r2SCAN+rVV10 predicts that RuCp2 adsorbed on diamond(111), with one H on each top C atom (undissociated, 1.14 molecules/nm²) has a surface preparation energy (distortion to the adsorption geometry) of 0.00 eV, an adsorbate strain energy (distortion/interaction analysis) of 0.00 eV, an interaction energy of the deformed adsorbate and surface of -0.46 eV and a nonlocal dispersion contribution to the adsorption energy of -0.41 eV.
r2SCAN+rVV10 predicts that the reaction O-SiH2(NEt2)* + O3 → O-SiH2(NEtCHMe-OOOH)* (oxidant's insertion; following O-H* + SiH2(NEt2)2 → O-SiH2(NEt2)* + HNEt2; the grafted Si is bonded to one O of the surface) on α-cristobalite SiO₂(101) terminated by 4.9 non-geminal single silanol groups per nm² (1.63 nm² slab cell) (remark: not checked against measurements; other bonds change too) has an E(product) − E(separated reactants) of -2.19 eV.
rev-vdW-DF2 gives the reaction Ir(hfac)(CO)2(g) + 5/2 H2(g) → Ir(s) + 2 CF3CHO(g) + 2 CO(g) + CH4(g) (hfac: hexafluoroacetylacetonate) (remark: this method missed its lab check, putting depositions too far uphill) an electronic energy of reaction of 0.93 eV, a Gibbs free energy change at 200 °C for gaseous reactants and products each at 1 bar of -0.50 eV, a Gibbs free energy change at 300 °C for gaseous reactants and products each at 1 bar of -0.83 eV and a Gibbs free energy change at 400 °C for gaseous reactants and products each at 1 bar of -1.15 eV.
r2SCAN+rVV10 predicts that a Ga dangling bond (backed by two As and one O) near the interface of Al2O3 on cation-terminated In0.5Ga0.5As(001) (0.5 Å into the In0.5Ga0.5As from interface 1, the upper cation-terminated (001) face of In0.5Ga0.5As against Al2O3, total charge 0, reaction: among the atoms of Ga• + HCl, a step that breaks As-In, In-O, O-Al and Cl-H and forms In-O, In-Cl, Ga-H and Al-O) (remark: one path at one site in one model; a more direct path may be much lower; an end point may not be fully relaxed; the reactants have a lower arrangement; not checked against measurements) has a forward barrier height of 0.13 eV.
r2SCAN ΔSCF on r2SCAN+rVV10 geometries gives a surface Si atom (bonded to 3 N, and to O of the adsorbate; 0.3 Å below the adsorbate-free surface's top heavy atom) beside intact adsorbed dicobalt hexacarbonyl tert-butylacetylene on beta-Si₃N₄ (0001) (clean surface) (areal coverage of 0.67 per square nanometer) (remark: its lab check passed, but had no case like this; the surface is metastable, as it has a lower form; partly dissociated, with a bond stretched by over 18%; at best metastable, as a reacted form is lower; a bond of the surface opens) an E_B(Si 2p3/2) (adsorbate-free surface E_vac = 0, calibrated to one experimental line) of 107.55 eV, a silicon 2p3/2 core-electron binding energy shift (ΔCEBE) from the same level in the substrate of 0.74 eV, an initial-state part of BE(Si 2p3/2) − BE(substrate Si 2p3/2) of 0.73 eV and a final-state contribution to the Si 2p3/2 core-level shift relative to the substrate peak of 0.01 eV.
HISS gives an O(Al)2 dangling-bond defect near the a-Al₂O₃/ML-MoS₂ interface (1.3 Å into the a-Al₂O₃ from interface 1) (remark: one site in one model; shallow levels aren't counted; the defect moves or rebonds away from this site; includes a wider rearrangement of the stack; its depth differs with its charge) an energetically favoured charge state with the Fermi level at the valence-band maximum of single-layer MoS₂ of 1 e and an equilibrium charge state (E_F at the 1L-MoS₂ CBM) of -1 e.
HSE06 hybrid DFT gives interstitial H in amorphous InGaZnO4 (cooled at 270 K/ps) (168-atom sample no. 8, Fermi level at the conduction band minimum, against ½H2) (remark: a learned potential made the glass; the activation energy is too high, to judge by measurements) an E_form,min + E_mig (long-range), charge +1 of 0.06 eV.
RPBE//rev-vdW-DF2 predicts that the reaction Ti(N(CH3)2)2Cl2* → Ti(CH3NCH2)(N(CH3)2)Cl2* + H* on Al-terminated Al3Ti(110) precovered with 8.6 Cl per nm² (1.4 nm² cell) (remark: the surface itself rearranges; may include a further rebuilding of the surface; the layer is metastable; it binds differently on the clean surface) has a TS energy shift, covered minus clean surface, gas-referenced of 0.40 eV.
r2SCAN with HSE06 band edges predicts that Nb on Ba's site in rhombohedral BaTiO3 in R3m (with the pure elements as reservoirs) (remark: not checked against measurements) has a defect formation energy E^f for a mid-gap Fermi level of 1.38 eV and a most stable charge state with the Fermi level at midgap of 3 e.
HSE06 hybrid DFT predicts that Si on Hf's site next to interstitial H in monoclinic HfO2 in P21/c (net spin 1 μB at charge 0 and 0 μB at charge -1) (remark: one charge is never the lowest (negative U); one vibration describes it poorly; such barriers missed their lab check, and real ones can be far lower) has a classical barrier to electron trapping by the defect in charge state 0, from configuration-coordinate curves of 0.18 eV and a Marcus barrier for conduction-band electron capture by the 0 charge state of 0.08 eV.
r2SCAN meta-GGA predicts that an O atom (bonded to 2 In and 2 Zn; 3.98 Å from the defect) at interstitial H (charge -1; as a hydroxyl; nearest metals Ga at 2.4 Å, In at 2.5 Å, Ga at 2.7 Å, Zn at 2.7 Å and In at 2.7 Å) in a-InGaZnO (In:Ga:Zn = 2:1:1) (remark: not checked against measurements; a learned potential made the glass; metals trap two of the electrons, and in HSE06 such forms are almost never as stable as charge +1; includes a lasting rearrangement of the glass; without the cell's charged background, about 0.2 eV higher per unit of positive charge; with the core hole its sign may differ) has an initial-state oxygen 1s core-electron binding energy minus its mean value in the film without defects of 0.70 eV and an O 1s binding energy shift without final-state effects, relative to the same atom in the absence of the defect of -0.04 eV.
harmonic transition-state theory on RPBE//rev-vdW-DF2 gives the reaction CH3CH2CH3* → CH3CHCH3* + H* on Ni/Si-terminated NiSi(010) (axes b < a < c) (remark: the reactant is unbound in this method, so this means little) a log₁₀ of the forward rate constant k_f (s⁻¹) at 200 °C of -3.0, a log₁₀ of the forward rate constant k_f (s⁻¹) at 300 °C of -0.5 and a log₁₀ of the forward rate constant k_f (s⁻¹) at 400 °C of 1.4.